Computed values

PBEsol predicts that rhombohedral MgSc$_2$MnO$_6$ in #148 has a heat of formation of -2.8 eV atom⁻¹. PBEsol predicts that the (100) surface of YCoGe2 in Cmcm (8.2 Å film) has an electronic density of states near the Fermi level (within about 0.2 eV) of 0.756 states/eV per atom.